Computed values

hybrid DFT (HSE06) run on Fe4Al3(001) surface (#139), 9.8 Å slab finished: calculated energy band gap = 0.00 eV
HSE12s run on Pb4SnSe2Te3(010) surface (#44), 12.6 Å slab finished: calculated energy band gap = 1.33 eV